DFT results

Within r2SCAN, a Vac_{Co}^0 center (site 2 of 5) in orthorhombic Fe5Co5PtNi in Imm2, #44 (24-atom supercell, referenced to the pure elements) is found to have a formation energy of 1.61 eV.
A Sr_{Ca}^0 center in cubic SrCa3Pt in Pm-3m, #221 (40-atom supercell, referenced to the pure elements) was studied in PBEsol, where its formation energy equals 0.15 eV.
Within HSE06, a Vac_{Al}^0 center in hexagonal Y3FeAl3Sn2 in P-62m, #189 (27-atom supercell, referenced to the pure elements) (remark: doubtful: it includes the strain energy of another functional's geometry) is found to have a formation energy of 2.58 eV.
Within HSE06, an Ag_{As}^0 center (site 2 of 2) in tetragonal Ba8AgAs5 in I-4, #82 (28-atom supercell, referenced to the pure elements) (remark: doubtful: it includes the strain energy of another functional's geometry) is found to have a formation energy of 3.14 eV.